Calculated properties

Q: What does r2SCAN molecular dynamics give for the recoil ejection of Au from the surface of bare Au(100) surface (one recoil event of 4.465 eV, momentum normal to the surface and toward the vacuum, outermost Au held to the surface by 8 Au–Au bonds, 1.35 nm² cell at 0 K)?
A: The greatest force pulling the Au back is 1.49 eV/Å, the rise of the Au at the greatest force is 1.76 Å, the angle of its flight from the normal (as the Au comes clear) is 0 degrees, the kinetic energy of its lateral motion (as the Au comes clear) is 0.00 eV, the kinetic energy of the slab (as the Au comes clear) is 0.25 eV and the largest displacement in the slab (as the Au comes clear) is 0.18 Å.